DFT results

## Al8HfIr16Sc7 (space group Fm-3m)
r²SCAN results
net moment: 0.00 μB/atom

## Cs2NaSbF6 (space group Fm-3m)
rev-vdW-DF2 results
net moment: 0.00 μB/atom

## Dy2Ni2Sb (space group P4/mbm)
r²SCAN results
remark: 4f moments left out
net moment: 0.00 μB/atom

## As4O12Si3 (space group C2)
r²SCAN results
net moment: 0.00 μB/atom

## As4BeGe2Mg (space group I-4)
r²SCAN results
net moment: 0.00 μB/atom

## MoO4W (space group P2/c)
r2SCAN+U results
net moment: 0.00 μB/atom

## Ca3Zr4TaN8 (space group R-3m)
r²SCAN results
net moment: 0.00 μB/atom

## SSiTe (space group P2_1/c)
r²SCAN results
net moment: 0.00 μB/atom

## PtGa2O5 (space group C2/c)
HSE06 results
net moment: 0.00 μB/atom

## LiRhO2 (space group Fd-3m)
r²SCAN results
net moment: 0.00 μB/atom

## HfZn2 (space group P6_3/mmc)
PBEsol results
remark: the magnetic order is undecided
net moment: 0.00 μB/atom

## C4MoTa2V (space group P6_3/mmc)
r²SCAN results
net moment: 0.00 μB/atom

## Mg12N3Sc2 (space group P3m1)
r²SCAN results
net moment: 0.00 μB/atom

## Tl2HgInO4 (space group P4/mmm)
r²SCAN results
net moment: 0.00 μB/atom

## TaW2B (space group I41/amd)
r²SCAN results
net moment: 0.00 μB/atom

## OsTeU (space group F-43m)
r2SCAN+rVV10 results
net moment: 0.00 μB/atom

## Ti12Ir3Si (space group Fm-3)
PBEsol results
net moment: 0.00 μB/atom

## V3W6Mo2 (space group C2/m)
r²SCAN results
net moment: 0.00 μB/atom

## N13Nb2Si4Ti2W3 (space group P3m1)
r²SCAN results
net moment: 0.00 μB/atom

## Sc2Ni20ZnB6 (space group Fm-3m)
r²SCAN results
net moment: 0.00 μB/atom

## Fe3Ga2Sn (space group P-6m2)
r²SCAN results
net moment: 0.00 μB/atom

## SrGeO3 (space group P-1)
r²SCAN results
net moment: 0.00 μB/atom

## Ag2BaSn2 (space group I4/mmm)
r²SCAN results
net moment: 0.00 μB/atom

## Au6CaY2 (space group I4/mmm)
r²SCAN results
net moment: 0.00 μB/atom

## Fe3Al2B2 (space group P2/m)
r²SCAN results
net moment: 0.00 μB/atom

## S3SbSc (space group P2_1/m)
r2SCAN+rVV10 results
net moment: 0.00 μB/atom

## Au7InGa3Rh3O14 (space group P-3)
r²SCAN results
net moment: 0.00 μB/atom

## Bi8Te (space group Pnma)
r2SCAN+rVV10 results
net moment: 0.00 μB/atom

## CuLuO3 (space group Pbcm)
r2SCAN+U+rVV10 results
net moment: 0.00 μB/atom

## K2Na2Ta3WO12 (space group R3m)
r²SCAN results
net moment: 0.00 μB/atom

## B5CN4 (space group I-4)
r²SCAN results
net moment: 0.00 μB/atom

## CuO5Zn4 (space group I-4)
r2SCAN+U+rVV10 results
remark: the magnetic order is undecided
net moment: 0.10 μB/atom